Simulation summary

Cu$_2$AgTl$_2$Br$_6$ [No. 12]
functional: r2SCAN+rVV10
bandgap calculated with spin–orbit coupling (SOC): 0.00 eV

IrScRa$_2$O$_6$ [No. 225]
functional: r²SCAN
bandgap calculated with spin–orbit coupling (SOC): 0.00 eV

La2TeS [R-3m]
functional: HSE
bandgap calculated with spin–orbit coupling (SOC): 0.00 eV

AgK$_2$I$_4$ [No. 11]
functional: r2SCAN+rVV10
bandgap calculated with spin–orbit coupling (SOC): 0.00 eV

MgPt9Ga2 [P4/mmm]
functional: r²SCAN
bandgap calculated with spin–orbit coupling (SOC): 0.00 eV

BiBa$_4$Te$_3$ [No. 221]
functional: r2SCAN+rVV10
bandgap calculated with spin–orbit coupling (SOC): 0.00 eV

PtCoMo$_2$ [No. 25]
functional: r²SCAN
bandgap calculated with spin–orbit coupling (SOC): 0.00 eV

Au$_4$Ag$_4$Pd$_3$ [No. 71]
functional: r²SCAN
bandgap calculated with spin–orbit coupling (SOC): 0.00 eV